Relaxed structures from a DFT study of the aqueous equilibrium [Ti(NH3)(H2O)5]³⁺ ⇌ [Ti(NH3)(OH)(H2O)4]²⁺ + H⁺

They can include metastable forms and fragments. Learned potentials proposed many of the starting structures.

A dissolved species (12 H, 1 N, 5 O and 1 Ti atoms, charge +2, doublet), relaxed in B3LYP-D4 in a continuum of water:
19
pbc="F F F"
Ti 0.013 -0.39 0.152
N 0.445 -0.632 -1.989
H 0.64 0.262 -2.449
H 1.259 -1.23 -2.158
H -0.335 -1.056 -2.501
O 2.047 0.019 0.496
O 0.007 -2.165 0.555
O -0.426 0.229 2.204
O -0.113 1.755 -0.26
O -2.068 -0.276 -0.248
H -0.666 -2.85 0.675
H -0.432 1.183 2.388
H -2.43 -0.083 -1.129
H -0.965 2.22 -0.228
H 2.344 0.484 1.296
H 0.111 -0.172 2.908
H 0.553 2.365 0.095
H 2.693 0.217 -0.203
H -2.676 0.12 0.398

A dissolved species (10 H, 1 N, 4 O and 1 Ti atoms, charge +2, doublet), relaxed in B3LYP-D4 in a continuum of water:
16
pbc="F F F"
Ti -0.227 -0.068 0.229
N 1.797 -0.826 -0.025
H 2.434 -0.511 0.714
H 2.211 -0.518 -0.912
H 1.837 -1.851 -0.03
O -1.724 1.078 -0.659
O -0.716 -1.45 -1.248
O -0.774 -0.74 1.801
O 0.672 1.764 0.575
H -1.918 2.004 -0.438
H -0.301 -2.32 -1.377
H -0.971 -0.344 2.665
H 0.199 2.614 0.582
H 1.558 1.919 0.943
H -2.501 0.715 -1.115
H -1.575 -1.468 -1.703

A dissolved species (14 H, 1 N, 6 O and 1 Ti atoms, charge +2, doublet), relaxed in B3LYP-D4 in a continuum of water:
22
pbc="F F F"
Ti 0.112 0.069 -0.329
N 0.616 -1.99 0.23
H 0.58 -2.609 -0.585
H -0.029 -2.386 0.919
H 1.557 -2.082 0.624
O 2.15 0.896 0.114
O 0.932 -0.007 -2.011
O -1.472 -0.697 -1.775
O -1.874 -0.273 0.693
O 0.404 0.352 1.904
O -0.562 2.091 -0.382
H 2.27 1.134 1.047
H 2.451 1.662 -0.402
H 1.874 0.192 -2.112
H -1.905 -1.543 -1.575
H -1.018 -0.831 -2.624
H -2.028 0.171 1.542
H -2.67 -0.109 0.163
H 0.11 -0.339 2.52
H 0.061 1.185 2.268
H -1.502 2.315 -0.285
H -0.059 2.799 0.054

A dissolved species (12 H, 1 N, 5 O and 1 Ti atoms, charge +2, doublet), relaxed in B3LYP-D4 in a continuum of water:
19
pbc="F F F"
Ti -0.124 -0.371 0.137
N 0.198 -0.682 -2.013
H 0.314 0.201 -2.519
H 1.036 -1.239 -2.207
H -0.583 -1.173 -2.46
O 1.967 -0.236 0.439
O -0.263 -2.13 0.585
O -0.471 0.326 2.186
O 0.105 1.767 -0.258
O -2.158 0.015 -0.233
H 0.341 -2.814 0.907
H -0.138 1.208 2.42
H -2.711 0.482 0.415
H -0.648 2.373 -0.169
H 2.609 -0.106 -0.278
H -0.173 -0.267 2.895
H 0.893 2.251 0.035
H 2.335 0.195 1.228
H -2.531 0.202 -1.111

A dissolved species with 12 outer waters (36 H, 1 N, 17 O and 1 Ti atoms, charge +2, doublet), relaxed in B3LYP-D4 in a continuum of water:
55
pbc="F F F"
Ti 0.745 -1.226 -0.432
N 0.374 -1.907 -2.508
H 1.009 -1.47 -3.18
H 0.48 -2.919 -2.62
H -0.58 -1.673 -2.804
O 2.746 -0.842 -0.949
O 1.055 -2.903 0.296
O 1.057 -0.226 1.486
O 0.306 0.71 -1.186
O -1.361 -1.303 -0.054
H 0.432 -3.374 0.874
H 0.76 0.722 1.524
H -1.91 -1.278 -0.891
H -0.601 1.112 -1.188
H 3.283 -0.406 -0.244
H 0.639 -0.68 2.265
H 0.962 1.425 -1.391
H 2.97 -0.39 -1.811
H -1.781 -0.617 0.532
O 2.129 2.623 -1.733
H 2.507 2.859 -0.849
H 1.789 3.447 -2.112
O 0.426 2.404 1.658
H 1.32 2.75 1.419
H -0.154 2.661 0.925
O -1.383 -3.279 1.915
H -2.2 -3.761 2.109
H -1.586 -2.689 1.156
O -5.229 -1.785 -2.618
H -5.657 -1.987 -1.772
H -5.831 -1.157 -3.05
O 3.717 0.386 1.287
H 2.843 0.088 1.63
H 4.389 0.033 1.89
O -2.633 -0.869 -2.34
H -2.656 0.088 -2.138
H -3.573 -1.152 -2.429
O -1.297 1.184 3.567
H -0.603 1.69 3.098
H -0.914 0.287 3.685
O 3.202 0.55 -3.168
H 2.923 1.404 -2.762
H 4.133 0.67 -3.412
O -0.224 -1.416 3.534
H 0.313 -1.834 4.225
H -0.697 -2.151 3.067
O 2.986 2.972 0.826
H 3.579 3.671 1.141
H 3.413 2.111 1.059
O -2.692 0.59 1.333
H -3.591 0.311 1.563
H -2.253 0.845 2.19
O -2.209 1.657 -1.135
H -2.477 1.446 -0.208
H -2.397 2.597 -1.27

A dissolved species with 12 outer waters (36 H, 1 N, 17 O and 1 Ti atoms, charge +2, doublet), relaxed in B3LYP-D4 in a continuum of water:
55
pbc="F F F"
Ti 0.334 -0.373 -1.39
N 0.54 -0.284 -3.593
H -0.11 0.383 -4.016
H 1.484 -0.006 -3.883
H 0.353 -1.191 -4.03
O 2.398 -0.277 -1.215
O 0.128 -2.231 -1.31
O 0.112 -0.155 0.737
O 0.367 1.753 -1.518
O -1.813 -0.113 -1.554
H -0.75 -2.64 -1.173
H -0.097 0.73 1.135
H -2.271 -0.965 -1.358
H -0.444 2.303 -1.693
H 2.824 0.054 -0.382
H 0.812 -0.571 1.31
H 0.921 2.231 -0.851
H 2.952 0.003 -1.99
H -2.171 0.539 -0.891
O -0.237 -2.154 3.882
H -0.961 -1.971 3.238
H -0.427 -1.586 4.645
O -2.609 -2.6 -0.714
H -3.411 -3.132 -0.823
H -2.53 -2.396 0.25
O 3.322 0.62 1.159
H 2.907 -0.066 1.733
H 4.27 0.612 1.362
O -2.738 1.7 0.236
H -1.974 1.955 0.798
H -3.35 1.217 0.835
O -4.204 0.12 2.002
H -4.429 0.52 2.858
H -5.034 -0.269 1.682
O -0.464 2.289 1.725
H 0.372 2.693 1.388
H -0.453 2.392 2.688
O -2.02 -1.635 1.791
H -1.327 -1.08 1.366
H -2.772 -1.022 1.954
O -1.883 3.152 -1.969
H -2.411 2.798 -1.222
H -1.809 4.104 -1.8
O 1.954 -3.387 0.37
H 1.615 -4.254 0.638
H 1.275 -3.023 -0.256
O 1.894 -1.438 2.276
H 1.962 -2.217 1.666
H 1.223 -1.689 2.956
O 3.635 0.476 -3.47
H 4.449 0.012 -3.723
H 3.866 1.419 -3.502
O 1.864 2.853 0.468
H 2.473 2.137 0.773
H 2.394 3.661 0.405
